formula & space group & theory & volume [Å³ per atom] \\
\hline
La2YGe2 & C2/m & DFT-r2SCAN & 28 \\